First-principles data

compound & case & functional & remark & change in the ferromagnetic slab's spin moment on coating [μB per molecule] \\
\hline
bare Co(0001) substrate & ordered monolayer of the alkyne C6H10 (R-C≡CH → RCC* + ½ H2, R = butyl), 4.76 molecules per nm², 1 per cell & optB88-vdW on rev-vdW-DF2 geometries & not checked against measurements; uncertain by about 0.2 μB & -1.5 \\